Computed values

Compound; System; Method; Least positive Hirshfeld charge on one N atom [e]; Most positive Hirshfeld charge on one N atom [e]
gaseous tBu-amd⁺; singlet, rearranged, cation of: the neutral radical of the N,N'-di-tert-butylacetamidinato ligand; ωB97X-D3(BJ); -0.14; 0.00